r²SCAN predicts that interstitial H at the (011) twin boundary in monoclinic HfO2 (most stable interstitial site, charge -1, one solute atom per 1.13 nm²) (remark: not checked against measurements; no finite-size charge correction; the two grains differ in potential) has a segregation energy from an interstitial site in bulk HfO2 (negative if bound) of -0.80 eV.